{"compound": "Al4AsGaN4", "space_group": "I-4m2, tetragonal", "method": "MVS", "refractive index at 193 nm": 3.144, "extinction coefficient at 193 nm": 1.590}